Computed values

Zn/Hf co-doped rocksalt Al0.67Sc0.33N with 4.17% Zn and 4.17% Hf on the cation sites, fully relaxed Al28Sc16Hf2Zn2N48 supercell, one special quasi-random structure by r²SCAN+rVV10 => mean qB(Al) 2.52 e, mean qB(Sc) 1.89 e, mean qB(Zn) 1.14 e, mean qB(Hf) 2.41 e, mean qB(N) -2.25 e